Simulation summary

thermal atomic layer deposition of Ir on Ir(211) from Ir(CH$_2$CHCH$_2$)$_3$ and H$_2$, with Ir(CH$_2$CHCH$_2$)$_3$ dosed first, doses: 10 Pa for 2 s then 100 Pa for 10 s, with 5 s purges; a mean-field microkinetic model on RPBE//rev-vdW-DF2 (worse than guessing on published processes) (remark: this model missed its lab check; every site acts as a step edge in the model; the precursor already loosens a ligand as it lands; the model has no sink for the precursor's carbon, so any that stays limits growth; unlimited, CVD-like growth from an endless supply of gas, with solid C favoured); net number of Ir atoms deposited per unit area per cycle at 300 °C 4.2 atoms/nm²; net number of Ir atoms deposited per unit area per cycle at 400 °C 11 atoms/nm²